Simulation summary

We ran DD-PBE0 on HSE06 geometries on substitutional palladium in C in Fd-3m (charge -1, spin 3/2, about Td symmetry, nucleus: Pd with 12 C at 1.87 to 2.58 Å, part of the defect and with the most spin) (remark: transition-metal guests' couplings missed their lab check; the orbital term is left out, and may be large) and found that its ¹⁰⁵Pd axial hyperfine constant b (with A∥ = a + 2b) is 0.00 MHz.
We ran r2SCAN on HSE06 geometries on a palladium dopant on a silicon site in 4H-SiC in P63mc (4H polytype, charge -1, spin 3/2, on the hexagonal site of Si, about C3v symmetry, nucleus: Pd with 4 C at 2.08 to 2.09 Å, part of the defect and with the most spin) (remark: transition-metal guests' couplings missed their lab check; the orbital term is left out, and may be large) and found that its ¹⁰⁵Pd axial hyperfine constant b (with A∥ = a + 2b) is 0.48 MHz.
When Pd on Mg's site in MgO in Fm-3m (charge +1, spin 1/2, about D4h symmetry, nucleus: Pd with 6 O at 2.05 to 2.21 Å, part of the defect and with the most spin) is calculated with DD-PBE0 on HSE06 geometries (remark: transition-metal guests' couplings missed their lab check; the orbital term is left out, and may be large), the ¹⁰⁵Pd axial hyperfine constant b (with A∥ = a + 2b) is -38.0 MHz.
When Pd on Si's site in zinc-blende SiGe in F-43m (an ordered alloy, charge -1, spin 1/2, about C1 symmetry, nucleus: Pd with 4 Ge at 2.39 to 2.42 Å, part of the defect and with the most spin) is calculated with DFT-HSE06 (remark: transition-metal guests' couplings missed their lab check; not the lowest state that a search found; the ground state is unsure; sensitive to the k-mesh; the orbital term is left out, and may be large), the ¹⁰⁵Pd axial hyperfine constant b (with A∥ = a + 2b) is -20.9 MHz.